Calculated properties

1. C12H8Cl2FeN4 (P21/c): r²SCAN+rVV10 d(log moment)/d(log volume) 0.03, bulk modulus of elasticity 12.5 GPa
2. BaGdO2 (R-3m): r²SCAN d(log moment)/d(log volume) 0.12, bulk modulus of elasticity 104 GPa
3. L21 SnMnRu₂: r²SCAN d(log moment)/d(log volume) 0.72, bulk modulus of elasticity 204 GPa
4. AgPd₄Ni (P4/mmm, no. 123): r²SCAN d(log moment)/d(log volume) 0.30, bulk modulus of elasticity 167 GPa